Calculated properties

Crystal  Symmetry  Functional  Remark  Mixing energy relative to RbCdInBr6 and RbCdInI6 in the P312 structure [meV per atom]
monoclinic RbCdInI4Br2  C2, no. 5  LAK  doubtful: it includes the strain energy of another functional's geometry  -1.938